DFT results

Within v2-sregTM, YNi₂B₂ (space group Fddd) (uniaxially strained by +2% along [001]) is found to have a theoretical band gap of 0.0 eV.